Calculated properties

At the HSE06 on r2SCAN+rVV10 geometries level, a substrate-free Hf0.5Zr0.5O2 film 8 cation layers thick, cut parallel to the (-101) plane of the monoclinic P21/c crystal (clean slab, biaxial strain ε = +3%, Hf planes alternating with Zr planes) (remark: not checked against measurements; the k-mesh can miss a band edge) shows an electron affinity from the bulk CBM, averaged over both surfaces of 1.74 eV. At the one-shot HSE06 on r2SCAN+rVV10 orbitals and geometries level, brookite TiO2(001) (Pbca, free-standing slab, 3 cation layers) (indexed with a = 9.2 Å, b = 5.4 Å, c = 5.1 Å, no adsorbates) (remark: not checked against measurements; it may have no barrier to the lower form; one-shot gaps come out too wide in this compound; only metastable; the k-mesh can miss a band edge) shows an electron affinity χ (two-surface average) of 3.72 eV and a calculated electronic band gap (counting any surface states) of 3.89 eV. According to r2SCAN+rVV10, a free-standing (100) film of 2 cation layers cut from body-centred tetragonal (P42/mnm) ZnO (indexed with a = 5.5 Å, b = 5.5 Å, c = 3.3 Å, no adsorbates) (remark: not checked against measurements; the k-mesh can miss a band edge) has an electron affinity from the bulk CBM, averaged over both surfaces of 4.61 eV. At the r2SCAN+rVV10 level, a substrate-free ZrO2 film with a thickness of 6 cation layers, cut parallel to the (001) plane of the polar Pca21 crystal (polar axis along c, N substituted for O on the positive face and F for O on the negative face, 1 of each per 27 Å² cell) (remark: not checked against measurements; the k-mesh can miss a band edge) shows an electron affinity E_vac − EC (bulk EC, surface with positive bound polarization charge) of 3.74 eV and an E_vac − E_CBM(bulk) at the negative polar face of 3.23 eV. According to HSE06 on r2SCAN+rVV10 geometries, a (001)-oriented freestanding β-Ga2O3 (C2/m) film 3 cation layers thick (indexed with a = 12.2 Å, b = 3.0 Å, c = 5.8 Å, no adsorbates) (remark: not checked against measurements; it may have no barrier to the lower form; only metastable; the k-mesh can miss a band edge) has an electron affinity (EA) from the bulk conduction band minimum, higher-vacuum-level face of 4.98 eV and an Eea relative to the bulk conduction-band edge (face with the lower vacuum energy) of 4.86 eV. According to one-shot HSE06 on r2SCAN+rVV10 orbitals and geometries, a substrate-free HfO2 film 8 cation layers thick, cut parallel to the (011) plane of the monoclinic P21/c crystal (H2O coverage of 1 per 37 Å² on each side) (remark: not checked against measurements; sensitive to the arrangement of H; the k-mesh can miss a band edge) has an electron affinity from the bulk CBM, averaged over both surfaces of 1.19 eV. According to one-shot HSE06 on r2SCAN+rVV10 orbitals and geometries, a free-standing (110) film of 11 cation layers cut from zinc blende (F-43m) GaN (indexed with a = 4.5 Å, b = 4.5 Å, c = 4.5 Å, no adsorbates) (remark: not checked against measurements; the k-mesh can miss a band edge) has an electron affinity from the bulk CBM, averaged over both surfaces of 3.73 eV. According to r2SCAN+rVV10, a substrate-free film of 3 cation layers cut parallel to (110) from crystalline SnO2 of the α-PbO2 structure type (Pbcn) (indexed with a = 4.7 Å, b = 5.7 Å, c = 5.2 Å, no adsorbates) (remark: not checked against measurements; the k-mesh can miss a band edge) has an electron affinity from the bulk CBM, averaged over both surfaces of 5.81 eV. According to r2SCAN+rVV10, the 7-cation-layer free-standing (010) slab of C2/m θ-Al2O3 (indexed with a = 11.8 Å, b = 2.9 Å, c = 5.6 Å, no adsorbates) (remark: not checked against measurements; it may have no barrier to the lower form; only metastable; the k-mesh can miss a band edge) has an electron affinity from the bulk CBM, averaged over both surfaces of 2.65 eV. According to r2SCAN+rVV10, an unsupported (210) nanosheet of 26 cation layers taken from cubic rock-salt MgO (Fm-3m) (adsorbate-free) (remark: not checked against measurements; the k-mesh can miss a band edge) has an electron affinity from the bulk CBM, averaged over both surfaces of -0.12 eV.